formula; system; functional; remark; change in energy [meV/Å²]; change in the electrostatic potential step (vacuum above minus below) [V]; change in the conduction band offset (GaSe-type AlSe's edge minus the polar layer's) [eV]; change in the mean electrostatic potential at GaSe-type AlSe's atoms relative to the polar layer's [V]
single-layer GaSe-structured AlSe atop a polar single layer of α-In₂Se₃-structured Ga₂Se₃; 1×1 on 1×1 cells, the polar layer strained to fit, as the polar layer's dipole switches from away from GaSe-type AlSe to toward it; r2SCAN+rVV10; not checked against measurements; 0.58; 2.538; -1.347; 1.239